Computed values

| Compound | Case | Functional | Remark | ΔE_elec of reaction [eV] | Reaction Gibbs energy at 200 °C with all gaseous species at partial pressures of 1 bar [eV] | Reaction Gibbs energy at 300 °C with all gaseous species at partial pressures of 1 bar [eV] | Reaction Gibbs energy at 400 °C with all gaseous species at partial pressures of 1 bar [eV] |
|---|---|---|---|---|---|---|---|
| the reaction Ru(acac)2(CO)2(g) → Ru(s) + 3 C2H2(g) + 6 CO(g) + 4 H2(g) | acac: acetylacetonate | r2SCAN+rVV10//rev-vdW-DF2 | this method missed its lab check, putting depositions too far uphill | 16.95 | 6.94 | 5.17 | 3.40 |
| the reaction Rh(C2H4)2Cp(g) + 49/2 O3(g) → Rh(s) + 9 CO2(g) + 49/2 O2(g) + 13/2 H2O(g) | - | RPBE//rev-vdW-DF2 | this method missed its lab check, putting depositions too far uphill | -87.29 | -96.75 | -98.82 | -100.84 |
| the reaction 3 Ni2Si(s) + Ni(PF3)4(g) → 1/3 Ni5P4(s) + 8/3 Ni2P(s) + 3 SiF4(g) | - | rev-vdW-DF2 | this method missed its lab check, putting depositions too far uphill | -8.60 | -9.96 | -10.21 | -10.46 |
| reaction Mo(PhEt)2(g) + 1/4 (CH3)3CNH2(g) → Mo(s) + 11/2 CH3CCH(g) + 1/4 CH3CN(g) | PhEt: ethylbenzene | rev-vdW-DF2 | this method missed its lab check, putting depositions too far uphill | 10.44 | 5.72 | 4.84 | 3.97 |
| the reaction Sc(Me-amd)3(g) + 3 AlH3(N(CH3)3)(g) → Al3Sc(s) + 3 N(CH3)3(g) + 3 CH3CHNCH3(g) + 3 HCN(g) + 6 H2(g) | Me-amd: N,N'-dimethylacetamidinate | RPBE//rev-vdW-DF2 | this method missed its lab check, putting depositions too far uphill | 5.76 | -2.21 | -3.68 | -5.15 |
| reaction Pt(acac)2(g) + 3 SiH2I2(g) → PtSi(s) + 2 CH3C(O)CHCCH2(g) + 2 SiI2(g) + H2(g) + 2 H2O(g) + 2 HI(g) | acac: acetylacetonate | RPBE//rev-vdW-DF2 | this method missed its lab check, putting depositions too far uphill | 4.08 | -0.08 | -0.87 | -1.67 |
| reaction 1/2 [Cu(iPr-amd)]2(g) + 3/2 [AlCl3]2(g) + 11/2 H2(g) → CuAl2(s) + AlH2(iPr-amd)(g) + 9 HCl(g) | iPr-amd: N,N'-diisopropylacetamidinate | optB88-vdW//rev-vdW-DF2 | this method missed its lab check, putting depositions too far uphill | 10.00 | 7.84 | 7.40 | 6.97 |
| reaction 50/3 CuAl2(s) + [Cu(Me-amd)]2(g) → 8/3 Al4C3(s) + 56/3 CuAl(s) + 4 AlN(s) + 9 H2(g) | Me-amd: N,N'-dimethylacetamidinate | rev-vdW-DF2 | this method missed its lab check, putting depositions too far uphill | -14.93 | -19.99 | -20.60 | -21.22 |
| reaction 60/13 Al3Ta(s) + [Al(N(CH3)2)3]2(g) → 32/13 Al4C3(s) + 6 AlN(s) + 60/13 TaC(s) + 18 H2(g) | - | r2SCAN+rVV10//rev-vdW-DF2 | this method missed its lab check, putting depositions too far uphill | -13.32 | -26.38 | -28.23 | -30.14 |
| NbSi₂(s) formation via NbF₅(g) + 13/4 SiH₂Cl₂(g) → NbSi₂(s) + 5/4 SiF₄(g) + 13/2 HCl(g) | - | RPBE//rev-vdW-DF2 | this method missed its lab check, putting depositions too far uphill | 1.89 | 0.04 | -0.33 | -0.70 |
| reaction Ni(dmap)2(g) + 2 SiH3N(CH3)2(g) → NiSi2(s) + CH3N(CH3)CH2C(CH3)O(g) + CH3CHCH2(g) + 3 CH3NCH2(g) + 4 H2(g) + H2O(g) | dmap: 1-dimethylamino-2-propoxide | optB88-vdW//rev-vdW-DF2 | this method missed its lab check, putting depositions too far uphill | 3.46 | -2.43 | -3.49 | -4.57 |
| reaction MoO2Cl2(g) + 3 SiH3CH3(g) → MoSi2(s) + SiCl2(g) + 2 CO(g) + 15/2 H2(g) + CH3(g) | - | r2SCAN+rVV10//rev-vdW-DF2 | this method missed its lab check, putting depositions too far uphill | 6.27 | 1.08 | 0.19 | -0.71 |
| reaction IrCl(CO)3(g) + 1/2 H2(g) → Ir(s) + 3 CO(g) + HCl(g) | - | optB88-vdW//rev-vdW-DF2 | this method missed its lab check, putting depositions too far uphill | 1.97 | 0.20 | -0.14 | -0.48 |
| overall reaction 2 Ru(CO)₅(g) + 6 SiH₂I₂(g) → Ru₂Si₃(s) + 3 SiI₄(g) + 10 CO(g) + 6 H₂(g) | - | optB88-vdW//rev-vdW-DF2 | this method missed its lab check, putting depositions too far uphill | 3.52 | -3.36 | -4.65 | -5.93 |
| the reaction 2 Co(acac)2(g) + 9 Al(CH3)3(g) → Co2Al9(s) + 5/6 CH3CHCH2(g) + 21/2 C2H4(g) + 8 CO(g) + 31/2 CH4(g) | acac: acetylacetonate | r2SCAN+rVV10//rev-vdW-DF2 | this method missed its lab check, putting depositions too far uphill | 7.20 | -7.38 | -10.21 | -12.97 |
| reaction Ru(acac)2(CO)2(g) + 10 SiHCl3(g) → RuSi(s) + 5 SiCl4(g) + 4 SiCl2(g) + 5 C2H2(g) + 2 CO(g) + 2 H2(g) + 2 HCl(g) + 4 H2O(g) | acac: acetylacetonate | r2SCAN+rVV10//rev-vdW-DF2 | this method missed its lab check, putting depositions too far uphill | 22.08 | 12.05 | 10.14 | 8.23 |
| the reaction Si3H8(g) → 3 Si(s) + 4 H2(g) | - | RPBE//rev-vdW-DF2 | not checked against measurements | -0.21 | -1.63 | -1.89 | -2.16 |
| reaction 2 CoCp(CO)2(g) + 5 Al(CH3)3(g) + 15/2 H2(g) → Co2Al5(s) + 2 CH3CHCH2(g) + 2 C2H4(g) + 4 CO(g) + 10 CH3(g) + 5 CH4(g) | - | r2SCAN+rVV10//rev-vdW-DF2 | this method missed its lab check, putting depositions too far uphill | 11.10 | 5.70 | 4.54 | 3.43 |
| reaction 1/2 [Al(N(CH3)2)3]2(g) + CoCp(CO)2(g) + H2(g) → CoAl(s) + CH3CHCH2(g) + 3 CH3NCH2(g) + C2H4(g) + 2 CO(g) | - | optB88-vdW//rev-vdW-DF2 | this method missed its lab check, putting depositions too far uphill | 5.13 | 1.13 | 0.35 | -0.41 |
| the reaction W((CH3)3CN)2(N(CH3)2)2(g) + 5 SiH2I2(g) → WSi2(s) + 2 CH3C(CH2)CH3(g) + 2 CH3NCH2(g) + 3 SiI2(g) + 2 H2(g) + 2 NH3(g) + 4 HI(g) | - | optB88-vdW//rev-vdW-DF2 | this method missed its lab check, putting depositions too far uphill | 8.48 | 1.80 | 0.52 | -0.76 |
| reaction 3 Ir(Me-amd)(CO)2(g) + 5 SiH3N(CH3)2(g) → Ir3Si5(s) + 3 CH3CHNCH3(g) + 5 CH3NCH2(g) + 3 HCN(g) + 6 CO(g) + 23/2 H2(g) | Me-amd: N,N'-dimethylacetamidinate | rev-vdW-DF2 | this method missed its lab check, putting depositions too far uphill | 10.87 | -4.03 | -6.66 | -9.30 |
| the reaction Ru(tmm)(CO)3(g) → Ru(s) + 4 C(s) + 3/2 CO2(g) + 3/2 CH4(g) | tmm: trimethylenemethane | r2SCAN+rVV10//rev-vdW-DF2 | this method missed its lab check, putting depositions too far uphill | -3.42 | -4.40 | -4.59 | -4.78 |
| reaction Ir(acac)(CO)2(g) + 2 AlI3(g) → IrAl(s) + Al(acac)I2(g) + 2 CO(g) + 2 I2(g) | acac: acetylacetonate | optB88-vdW//rev-vdW-DF2 | this method missed its lab check, putting depositions too far uphill | 0.88 | -0.33 | -0.56 | -0.79 |
| the reaction Ta(N(CH3)2)5(g) + 2 SiCl4(g) + 3/2 H2(g) → TaSi2(s) + 5 HCN(g) + 5 CH4(g) + 8 HCl(g) | - | rev-vdW-DF2 | this method missed its lab check, putting depositions too far uphill | 12.06 | 1.13 | -0.87 | -2.88 |